Computed values

[DFT-PBEsol] ε-FeSi (space group P213), Al substituting for Si, 1 in 16: net spin moment of the cell = 0.996 μB, largest spin moment on one atom = 0.124 μB